Task: estimate the r2SCAN+rVV10 result for Fr2SnAt2Cl2 [I4/mmm].
Answer: Sn 5s electron count per atom (filled states) 1.9, centroid of the occupied Sn 5s PDOS (E_VBM = 0) -5.71 eV, Sn 5p electron count per atom (filled states) 1.5, At 6p electron count per atom (filled states) 5.5, centroid of the occupied At 6p PDOS (E_VBM = 0) -1.63 eV and Cl 3p electron count per atom (filled states) 5.6

Q: What does r2SCAN give for CaAg2F4 [Cmmm]?
A: The mean Bader atomic volume of silver is 20.3 Å^3, the mean Bader atomic volume of calcium is 11.6 Å^3 and the mean Bader atomic volume of fluorine is 15.1 Å^3.

Task: estimate the r2SCAN result for VRh2Pd [P4/mmm] (remark: metallic, and in good metals electrons carry most of the heat).
Answer: electron thermal conductivity ke at 300 K (WF law) 28 W m-1 K-1, K/G 1.86, longitudinal wave speed cL 6.10 km s⁻¹, transverse speed of sound 3.41 km s⁻¹, average sound velocity 3.80 km s⁻¹, Debye temperature (ΘD) 472 K and minimum lattice thermal conductivity 1.3 W m-1 K-1

Q: What does r2SCAN give for Sr2ScPt4Si3 [P-4m2]?
A: The unscreened plasma energy of the conduction electrons is 3.66 eV, the lowest bare plasma energy over all polarisations is 2.38 eV, the ħω of the lowest plasmon is 14.77 eV, the −ε1/ε2 at 633 nm is 0.37, the solar absorptance of an opaque sample is 44 % and the daylight transmittance of a 10 nm film is 44 %.

As measured, InPS4 (I-4) has a density of 3.16 g/cm³ (tetragonal).
Task: estimate the r2SCAN result for InPS4 [I-4].
Answer: ΔE_hull 0.0 meV per atom, crystal binding energy relative to isolated atoms 3.43 eV/atom and mass per unit volume 3.04 g/cm³

Q: What does r2SCAN+rVV10 give for Si(SO4)2 [C2/m]?
A: The K/G is 1.81, the longitudinal wave speed cL is 4.14 km s⁻¹, the transverse speed of sound is 2.33 km s⁻¹, the average sound velocity is 2.59 km s⁻¹, the Debye temperature (ΘD) is 339 K and the minimum lattice thermal conductivity is 0.95 W m-1 K-1.

Q: What does r2SCAN give for Sr2Mg3Ir2 [C2/m]?
A: The shear modulus G is 26.8 GPa, the E is 69.1 GPa, the Poisson's ratio is 0.29, the mass per unit volume is 6.33 g/cm³, the incompressibility K is 53.6 GPa and the universal elastic anisotropy index is 0.95.

Task: estimate the r2SCAN result for Sc5Pt6In [Immm].
Answer: closest Sc–Pt contact distance 2.77 Å and closest Pt–In contact distance 2.92 Å

Q: What does r2SCAN+rVV10 give for Cs3In2P3 [P21/m]?
A: The centroid of the occupied P 3p PDOS (E_VBM = 0) is -1.43 eV.

Task: estimate the r2SCAN result for LaTeF [P4/nmm].
Answer: ΔHf -3.02 eV/atom

Task: estimate the r2SCAN result for Hf2CoGa [P21/m].
Answer: size of the spin moment per cobalt atom with spin-orbit interaction included 0.91 Bohr magnetons

Task: estimate the r2SCAN result for RuPt [P4/nmm].
Answer: mean Bader atomic volume of ruthenium 13.1 Å^3 and mean Bader atomic volume of platinum 15.7 Å^3

Q: What does GW (G0W0@r2SCAN) give for MnNbF6 [Fm-3m]?
A: The theoretical bandgap energy is 3.64 eV.

Task: estimate the r2SCAN+U result for Sr4NbVO8 [Cmmm].
Answer: theoretical direct band gap 1.25 eV

Task: estimate the r2SCAN result for Ti2Pd3Sb [C2/m].
Answer: intraband plasma frequency 2.24 eV, Fermi-surface rms average of vF 2.02 ×10⁵ m/s, ρλ 22.1 ×10⁻¹⁶ Ω m², smallest intraband plasma frequency 1.88 eV, highest plasma frequency ωp in any direction 2.50 eV and resistivity scaling figure of merit ρλ for the best axis 19.4 ×10⁻¹⁶ Ω m²

Task: estimate the r2SCAN result for Pd2ZnIn4 [R-3m].
Answer: ΔHf -0.36 eV/atom